Simulation summary

AlSb:Ge (N_Ge = 10^18.5 cm⁻³, T_growth = 800 °C, anion share = 0)
functional: VASP (PBEsol)
remark: in holes, at the solubility limit
log10 doping limit (cm⁻³): 20.23

3R-CuAlO2, gap: HSE06, wavelength: 589, thickness: 500
functional: r2SCAN with independent particles and HSE06's gap, where absorption reaches 1 per μm
remark: by direct transitions alone, 0.49 eV above the indirect gap
threshold energy hν for an absorption coefficient of 1 per micron: 3.98 eV

(10-10) hexagonal Ba3Ir2Ga surface (P6_3/mmc)
functional: r²SCAN
surface energy: 0.54 J/m^2

(0001) trigonal PbAs2O6 surface (P-31m)
functional: r2SCAN+rVV10
ionisation energy I at the semilocal level: 5.30 eV
EA (semi-local DFT): 2.13 eV